Simulation summary

Q: What does HSE06 on r2SCAN geometries give for a Zn atom (neighbours O at 1.93, 1.98 and 2.00 Å; H at 1.68 Å; nearest metal Ga at 2.95 Å; 1.68 Å from the defect) at an O vacancy holding one H (charge 0; as H on metal; the missing O was bonded to 1 Ga and 3 Zn; nearest metals Ga at 1.6 Å, Zn at 2.0 Å, Zn at 2.1 Å, Zn at 2.8 Å and Ga at 3.2 Å) in amorphous Ga-Zn oxide (Ga:Zn = 1:5) (remark: a learned potential made the glass; this form is never the stable one in HSE06)?
A: The s-orbital spin population in the atom's PAW sphere is 0.019 electrons, the spin-up minus spin-down p occupancy of the atom's PAW sphere is 0.027 electrons and the l = 2 spin population in the atom's PAW augmentation sphere is 0.010 electrons.

Q: What does r²SCAN give for an H atom (neighbours Zn at 1.79 Å (which has 4 O), In at 1.96 Å (5 O); nearest O at 2.33 and 2.41 Å) with the most spin in its sphere at interstitial H (charge 0; as H on metal; nearest metals Zn at 1.8 Å, In at 2.0 Å, In at 2.7 Å, Zn at 2.9 Å and Zn at 3.6 Å) in amorphous In-Ga-Zn oxide (In:Ga:Zn = 5:1:3) (remark: a learned potential made the glass; the structure isn't a minimum in HSE06; this form is never the stable one in HSE06)?
A: The s-orbital spin population in the atom's PAW sphere is 0.185 electrons.

Task: estimate the HSE06 on r2SCAN geometries result for a Zn atom (neighbours O at 1.96, 2.00, 2.01 and 2.01 Å; nearest metal Ga at 2.69 Å; 2.57 Å from the defect) at an O vacancy (charge +1; the missing O was bonded to 2 Ga and 1 Zn; nearest metals Ga at 1.7 Å, Ga at 1.9 Å, Zn at 2.6 Å, Zn at 2.8 Å and Ga at 3.3 Å) in amorphous Ga-Zn oxide (Ga:Zn = 1:1) (remark: a learned potential made the glass; it may ionize in a larger cell; this form is never the stable one in HSE06).
Answer: s-orbital spin population in the atom's PAW sphere 0.009 electrons, spin-up minus spin-down p occupancy of the atom's PAW sphere 0.007 electrons and l = 2 spin population in the atom's PAW augmentation sphere 0.010 electrons

Task: estimate the HSE06 on r2SCAN geometries result for an In atom (neighbours O at 2.09, 2.11, 2.30 and 2.37 Å; nearest metal Zn at 3.02 Å; 1.94 Å from the defect) with the most spin in its sphere at an O vacancy holding one H (charge 0; as H on metal; the missing O was bonded to 2 In and 2 Zn; nearest metals In at 1.9 Å, Zn at 2.0 Å, Zn at 2.2 Å, In at 2.7 Å and Zn at 3.5 Å) in amorphous In-Ga-Zn-O (In:Ga:Zn = 1:1:2) (remark: a learned potential made the glass; this form is never the stable one in HSE06).
Answer: s-orbital spin population in the atom's PAW sphere 0.212 electrons, spin-up minus spin-down p occupancy of the atom's PAW sphere 0.110 electrons and l = 2 spin population in the atom's PAW augmentation sphere 0.001 electrons

Q: What does LAK on r2SCAN geometries give for an O atom (neighbours Ga at 1.80 Å (which has 3 O), In at 2.15 Å (5 O), In at 2.25 Å (6 O); 2.72 Å from the defect) at an O vacancy holding one H (charge 0; as H on metal; the missing O was bonded to 1 In, 1 Ga and 1 Zn; nearest metals In at 2.0 Å, Zn at 2.1 Å, Ga at 2.5 Å, Ga at 3.2 Å and Zn at 3.5 Å) in amorphous In-Ga-Zn oxide (In:Ga:Zn = 1:2:1) (remark: a learned potential made the glass; this form is never the stable one in HSE06)?
A: The s-orbital spin population in the atom's PAW sphere is 0.006 electrons and the spin-up minus spin-down p occupancy of the atom's PAW sphere is 0.081 electrons.

Q: What does HSE06 on r2SCAN geometries give for a Zn atom (neighbours O at 1.94, 1.98 and 2.04 Å; nearest metal Zn at 2.82 Å; 1.9 Å from the defect) with the most spin in its sphere at an O vacancy (charge +1; the missing O was bonded to 1 In and 3 Zn; nearest metals Zn at 1.9 Å, Zn at 1.9 Å, Zn at 2.5 Å, In at 2.6 Å and In at 3.3 Å) in amorphous InZnO_x (In/Zn = 1/3) (remark: a learned potential made the glass; it may ionize in a larger cell; this form is never the stable one in HSE06)?
A: The s-orbital spin population in the atom's PAW sphere is 0.056 electrons, the spin-up minus spin-down p occupancy of the atom's PAW sphere is 0.046 electrons and the l = 2 spin population in the atom's PAW augmentation sphere is 0.002 electrons.

Task: estimate the LAK on r2SCAN geometries result for a Ga atom (neighbours O at 1.82, 1.89 and 1.92 Å; nearest metal Ga at 3.10 Å; 1.92 Å from the defect) with the most spin in its sphere at an O vacancy (charge +1; the missing O was bonded to 3 Ga; nearest metals Ga at 1.9 Å, Ga at 2.0 Å, Ga at 2.2 Å, Ga at 3.1 Å and Ga at 3.3 Å) in Ga₂O₃ in the amorphous phase (remark: a learned potential made the glass; this form is never the stable one in HSE06).
Answer: s-orbital spin population in the atom's PAW sphere 0.139 electrons, spin-up minus spin-down p occupancy of the atom's PAW sphere 0.111 electrons and l = 2 spin population in the atom's PAW augmentation sphere 0.005 electrons

Task: estimate the HSE06 on r2SCAN geometries result for a Ga atom (neighbours O at 1.81, 1.82 and 1.83 Å; nearest metal Ga at 2.64 Å; 2.44 Å from the defect) at an O vacancy holding one H (charge 0; as H on metal; the missing O was bonded to 1 In and 2 Ga; nearest metals Ga at 1.6 Å, In at 2.1 Å, Ga at 2.4 Å, In at 3.5 Å and Zn at 3.5 Å) in amorphous InGaZnO₄ with a low mass density of 5.53 g cm⁻³ (remark: a learned potential made the glass; this form is never the stable one in HSE06).
Answer: s-orbital spin population in the atom's PAW sphere 0.024 electrons, spin-up minus spin-down p occupancy of the atom's PAW sphere 0.062 electrons and l = 2 spin population in the atom's PAW augmentation sphere 0.023 electrons

Task: estimate the LAK on r2SCAN geometries result for an O atom (neighbours Ga at 1.84 Å (which has 5 O), Zn at 1.89 Å (4 O), Zn at 1.90 Å (3 O); 2.58 Å from the defect) at an O vacancy holding two H (charge +1; as two H on metals; the missing O was bonded to 2 Ga and 2 Zn; nearest metals Ga at 2.0 Å, Zn at 2.0 Å, Zn at 2.3 Å, Ga at 2.4 Å and Ga at 3.3 Å) in amorphous Ga-Zn oxide (Ga:Zn = 5:1) (remark: a learned potential made the glass; this form is never the stable one in HSE06).
Answer: s-orbital spin population in the atom's PAW sphere 0.003 electrons and spin-up minus spin-down p occupancy of the atom's PAW sphere 0.082 electrons

Task: estimate the LAK on r2SCAN geometries result for an O atom (neighbours Ga at 1.86 Å (which has 4 O), Zn at 2.03 Å (4 O), Zn at 2.06 Å (4 O), Zn at 2.12 Å (4 O); 2.32 Å from the defect) at interstitial H (charge 0; as H on metal; nearest metals Zn at 1.8 Å, Zn at 1.8 Å, Zn at 2.1 Å, Zn at 2.4 Å and Ga at 3.0 Å) in amorphous In-Ga-Zn-O (In:Ga:Zn = 1:3:6) (remark: a learned potential made the glass; the structure isn't a minimum in HSE06; this form is never the stable one in HSE06).
Answer: s-orbital spin population in the atom's PAW sphere 0.004 electrons and spin-up minus spin-down p occupancy of the atom's PAW sphere 0.082 electrons

Task: estimate the HSE06 on r2SCAN geometries result for an O atom (neighbours Zn at 1.89 Å (which has 4 O), Zn at 1.90 Å (4 O), In at 2.04 Å (4 O); 3.15 Å from the defect) at an O vacancy (charge +1; the missing O was bonded to 1 In and 3 Zn; nearest metals In at 1.8 Å, Zn at 1.9 Å, Zn at 2.2 Å, Zn at 2.6 Å and Zn at 3.3 Å) in amorphous InZnO_x (In/Zn = 1/1) (remark: a learned potential made the glass; it may ionize in a larger cell; this form is never the stable one in HSE06).
Answer: s-orbital spin population in the atom's PAW sphere 0.004 electrons and spin-up minus spin-down p occupancy of the atom's PAW sphere 0.046 electrons

Q: What does LAK on r2SCAN geometries give for a Zn atom (neighbours O at 1.95, 1.97, 2.05 and 2.09 Å; nearest metal Ga at 3.21 Å; 3.27 Å from the defect) at an O vacancy (charge +1; the missing O was bonded to 3 Ga; nearest metals Ga at 1.8 Å, Ga at 2.4 Å, Ga at 2.8 Å, Ga at 2.9 Å and Ga at 3.1 Å) in amorphous In-Ga-Zn-O (In:Ga:Zn = 1:4:1) (remark: a learned potential made the glass; this form is never the stable one in HSE06)?
A: The s-orbital spin population in the atom's PAW sphere is 0.000 electrons, the spin-up minus spin-down p occupancy of the atom's PAW sphere is 0.000 electrons and the l = 2 spin population in the atom's PAW augmentation sphere is 0.005 electrons.

Q: What does HSE06 on r2SCAN geometries give for an O atom (neighbours Ga at 1.84 Å (which has 4 O), In at 2.05 Å (3 O), In at 2.19 Å (5 O); 1.9 Å from the defect) at an O vacancy holding one H (charge 0; as H on metal; the missing O was bonded to 3 In and 1 Ga; nearest metals In at 1.6 Å, Ga at 2.2 Å, In at 2.3 Å, In at 3.3 Å and Ga at 3.6 Å) in amorphous InGaO_x (In/Ga = 1/1) (remark: a learned potential made the glass; this form is never the stable one in HSE06)?
A: The s-orbital spin population in the atom's PAW sphere is 0.005 electrons and the spin-up minus spin-down p occupancy of the atom's PAW sphere is 0.073 electrons.

Task: estimate the r²SCAN result for an In atom (neighbours O at 2.00, 2.13, 2.17, 2.19 and 2.21 Å; nearest metal Ga at 3.05 Å; 5.24 Å from the defect) at an O vacancy holding one H (charge 0; as H on metal; the missing O was bonded to 1 In and 2 Ga; nearest metals Ga at 1.6 Å, Ga at 1.9 Å, In at 2.5 Å, Zn at 3.3 Å and In at 3.5 Å) in amorphous In-Ga-Zn oxide (In:Ga:Zn = 1:3:2) (remark: a learned potential made the glass; it may ionize in a larger cell; this form is never the stable one in HSE06).
Answer: s-orbital spin population in the atom's PAW sphere 0.003 electrons, spin-up minus spin-down p occupancy of the atom's PAW sphere 0.000 electrons and l = 2 spin population in the atom's PAW augmentation sphere 0.001 electrons

Task: estimate the HSE06 on r2SCAN geometries result for an In atom (neighbours O at 2.06, 2.15, 2.18 and 2.24 Å; nearest metal Ga at 3.04 Å; 3.74 Å from the defect) with the most spin in its sphere at an O vacancy holding one H (charge 0; as H on metal; the missing O was bonded to 3 Ga; nearest metals Ga at 1.8 Å, Ga at 2.1 Å, Ga at 2.3 Å, Ga at 3.2 Å and Ga at 3.3 Å) in amorphous InGaO_x (In/Ga = 1/5) (remark: a learned potential made the glass; it may ionize in a larger cell; this form is never the stable one in HSE06).
Answer: s-orbital spin population in the atom's PAW sphere 0.105 electrons, spin-up minus spin-down p occupancy of the atom's PAW sphere 0.054 electrons and l = 2 spin population in the atom's PAW augmentation sphere 0.014 electrons

Task: estimate the LAK on r2SCAN geometries result for an O atom (neighbours Ga at 1.84 Å (which has 4 O), Ga at 1.87 Å (4 O), Ga at 2.13 Å (4 O); 4.8 Å from the defect) at an O vacancy holding one H (charge 0; as H on metal; the missing O was bonded to 3 Ga; nearest metals Ga at 1.5 Å, Ga at 2.0 Å, Ga at 2.7 Å, Zn at 2.8 Å and Zn at 3.4 Å) in amorphous GaZnO_x (Ga/Zn = 2/1) (remark: a learned potential made the glass; this form is never the stable one in HSE06).
Answer: s-orbital spin population in the atom's PAW sphere 0.016 electrons and spin-up minus spin-down p occupancy of the atom's PAW sphere 0.065 electrons

Q: What does r²SCAN give for an O atom (neighbours Zn at 1.91 Å (which has 4 O), In at 2.20 Å (5 O), In at 2.21 Å (6 O), In at 2.26 Å (4 O); 1.77 Å from the defect) at an O vacancy (charge +1; the missing O was bonded to 1 In and 3 Zn; nearest metals Zn at 1.7 Å, In at 1.8 Å, Zn at 2.2 Å, Zn at 2.7 Å and In at 3.2 Å) in amorphous InZnO_x (In/Zn = 1/2) (remark: a learned potential made the glass; it may ionize in a larger cell; this form is never the stable one in HSE06)?
A: The s-orbital spin population in the atom's PAW sphere is 0.010 electrons and the spin-up minus spin-down p occupancy of the atom's PAW sphere is 0.044 electrons.

Q: What does LAK on r2SCAN geometries give for an O atom (neighbours Zn at 1.90 Å (which has 3 O), Zn at 2.00 Å (4 O), In at 2.05 Å (4 O); 2.77 Å from the defect) at an O vacancy holding one H (charge 0; as H on metal; the missing O was bonded to 1 In and 3 Zn; nearest metals Zn at 1.9 Å, Zn at 2.0 Å, In at 2.2 Å, Zn at 2.2 Å and Zn at 3.1 Å) in amorphous In-Ga-Zn oxide (In:Ga:Zn = 5:1:6) (remark: a learned potential made the glass; it may ionize in a larger cell; this form is never the stable one in HSE06)?
A: The s-orbital spin population in the atom's PAW sphere is 0.006 electrons and the spin-up minus spin-down p occupancy of the atom's PAW sphere is 0.022 electrons.

Task: estimate the HSE06 on r2SCAN geometries result for an In atom (neighbours O at 2.05, 2.05, 2.13, 2.19 and 2.23 Å; nearest metal Ga at 3.11 Å; 4.66 Å from the defect) at an O vacancy (charge +1; the missing O was bonded to 3 Ga; nearest metals Ga at 1.8 Å, Ga at 2.3 Å, Ga at 2.7 Å, Ga at 2.9 Å and Ga at 3.0 Å) in amorphous In-Ga oxide (In:Ga = 1:2) (remark: a learned potential made the glass; it may ionize in a larger cell; this form is never the stable one in HSE06).
Answer: s-orbital spin population in the atom's PAW sphere 0.004 electrons, spin-up minus spin-down p occupancy of the atom's PAW sphere 0.002 electrons and l = 2 spin population in the atom's PAW augmentation sphere 0.001 electrons

Task: estimate the LAK on r2SCAN geometries result for an O atom (neighbours Ga at 1.87 Å (which has 4 O), Zn at 1.99 Å (4 O), In at 2.16 Å (6 O); 2.61 Å from the defect) at interstitial H (charge 0; as H on metal; nearest metals Zn at 1.7 Å, Zn at 2.8 Å, Ga at 2.9 Å, In at 3.2 Å and In at 3.3 Å) in amorphous In-Ga-Zn-O (In:Ga:Zn = 2:1:2) (remark: a learned potential made the glass; the structure isn't a minimum in HSE06; this form is never the stable one in HSE06).
Answer: s-orbital spin population in the atom's PAW sphere 0.004 electrons and spin-up minus spin-down p occupancy of the atom's PAW sphere 0.075 electrons

Task: estimate the HSE06 on r2SCAN geometries result for an In atom (neighbours O at 2.06, 2.07, 2.23 and 2.26 Å; nearest metal In at 2.89 Å; 2.14 Å from the defect) with the most spin in its sphere at an O vacancy (charge +1; the missing O was bonded to 3 In; nearest metals In at 2.1 Å, In at 2.1 Å, In at 2.5 Å, Zn at 2.9 Å and In at 3.3 Å) in amorphous In-Ga-Zn-O (In:Ga:Zn = 4:2:3) (remark: a learned potential made the glass; it may ionize in a larger cell; this form is never the stable one in HSE06).
Answer: s-orbital spin population in the atom's PAW sphere 0.071 electrons, spin-up minus spin-down p occupancy of the atom's PAW sphere 0.026 electrons and l = 2 spin population in the atom's PAW augmentation sphere 0.015 electrons

Task: estimate the r²SCAN result for an O atom (neighbours Zn at 2.08 Å (which has 4 O), In at 2.17 Å (5 O), In at 2.25 Å (6 O), In at 2.27 Å (6 O); 2.4 Å from the defect) at interstitial H (charge 0; as H on metal; nearest metals In at 2.4 Å, Zn at 2.7 Å, Zn at 2.8 Å, Zn at 3.0 Å and In at 3.1 Å) in amorphous In-Ga-Zn oxide (In:Ga:Zn = 3:1:2) (remark: a learned potential made the glass; the structure isn't a minimum in HSE06; this form is never the stable one in HSE06).
Answer: s-orbital spin population in the atom's PAW sphere 0.003 electrons and spin-up minus spin-down p occupancy of the atom's PAW sphere 0.065 electrons

Task: estimate the r²SCAN result for an H atom (neighbours Zn at 1.66 Å (which has 3 O), Zn at 1.70 Å (3 O); nearest O at 2.62 and 2.67 Å) at an O vacancy holding one H (charge 0; as H on metal; the missing O was bonded to 4 Zn; nearest metals Zn at 1.7 Å, Zn at 2.0 Å, Zn at 2.3 Å, Zn at 2.7 Å and Zn at 3.2 Å) in amorphous Ga-Zn oxide (Ga:Zn = 1:2) (remark: a learned potential made the glass; it may ionize in a larger cell; this form is never the stable one in HSE06).
Answer: s-orbital spin population in the atom's PAW sphere 0.001 electrons

Task: estimate the LAK on r2SCAN geometries result for an In atom (neighbours O at 2.08, 2.11, 2.12, 2.13 and 2.20 Å; nearest metal Zn at 3.06 Å; 3.22 Å from the defect) at an O vacancy (charge +1; the missing O was bonded to 1 In and 2 Ga; nearest metals Ga at 1.9 Å, In at 2.6 Å, Ga at 2.8 Å, In at 3.2 Å and Ga at 3.5 Å) in amorphous In-Ga-Zn-O (In:Ga:Zn = 2:3:1) (remark: a learned potential made the glass; it may ionize in a larger cell; this form is never the stable one in HSE06).
Answer: s-orbital spin population in the atom's PAW sphere 0.004 electrons, spin-up minus spin-down p occupancy of the atom's PAW sphere -0.001 electrons and l = 2 spin population in the atom's PAW augmentation sphere 0.000 electrons